First-principles data

Calculations on a neutral Ga vacancy (site 2 of 4) in Ga4N3As (Pmn21) (32-atom cell, from the pure elements) with r2SCAN+SOC (remark: doubtful: it includes the strain energy of another functional's geometry) yield a defect formation energy of 4.59 eV.
Calculations on a neutral Se-on-S antisite (site 2 of 4) in a sheet of Hf5S8Se2 (30-atom cell) with r2SCAN yield an electron affinity of 5.02 eV.
With PBEsol, we obtain for the (110) surface of MnFe2CoNi2 (P4/mmm) (6.9 Å film) a net moment of 1.96 μB per atom.
With r2SCAN, we obtain for rhombohedral ordered Cd0.5Hg0.5S (10-10) (#166) (5.9 Å film) an electron affinity of 4.02 eV.
Calculations on Te_P (next to 1 P) in orthorhombic Ba5P4 (#64) (1 in 16) with r2SCAN (remark: doubtful: a label or description may not fit the structure that was computed) yield a mean distance from the doped site to its nearest neighbour of 3.434 Å.
Calculations on Sn_P (site 1 of 4) in monoclinic HgGa4P4Se (#8) (1 in 12) with r2SCAN yield a lattice constant a of 6.808 Å, a lattice constant b of 3.932 Å, a lattice constant c of 16.74 Å, a mean distance from the doped site to its 4 nearest neighbours of 2.589 Å and a change in volume per atom of 2.435 %.
With HSE06, we obtain for hexagonal Pt2B (#194) a density of states within about 0.2 eV of the Fermi level of 0.479 states/eV per atom.
With r2SCAN, we obtain for a neutral Pt interstitial in Sn2Pt3S3Se7 (P3m1) (45-atom cell) (remark: doubtful: the cells may differ in a second way, such as a distortion that only some of them made, so their differences needn't come from the stated change) a density of states within about 0.4 eV of the Fermi level of 0.180 states/eV per atom.
Calculations on Ge substituting for Bi in LaBiRu2O6 (R3) (1 in 4) with PBEsol (remark: doubtful: the average over energy may be far from the value at the Fermi level itself, and can even change the other way) yield a density of states within about 0.4 eV of the Fermi level of 0.709 states/eV per atom.
Calculations on La_Nb in hexagonal Nb3Se4 (#176) (1 in 12) with HSE06 yield a density of states within about 0.4 eV of the Fermi level of 0.207 states/eV per atom.
With PBEsol, we obtain for monoclinic InAl2P2As (#8) a calculated band gap of 1.41 eV.
Calculations on a neutral Li interstitial in Be3CdZn3S7 (R3m) (42-atom cell, from the pure elements) with SevenNet-l3i5 (machine-learned potential) yield a defect formation energy of -1.26 eV.
Calculations on rhombohedral PdNiCu2 (#166) with EAM (force field) yield a volume of 12.6 Å³ per atom.
With PBEsol, we obtain for Hf_Zr (site 1 of 3) in trigonal Zr3MoAl2N2 (#156) (1 in 12) a density of states within about 0.4 eV of the Fermi level of 0.429 states/eV per atom.
With HISS, we obtain for tetragonal Pt5Au (110) (#123) (5.9 Å film) a calculated band gap of 0.00 eV.
Calculations on S_O (site 4 of 4) in tetragonal Ba2V5O9 (#123) (1 in 18) with PBEsol yield a density of states within about 0.4 eV of the Fermi level of 0.415 states/eV per atom.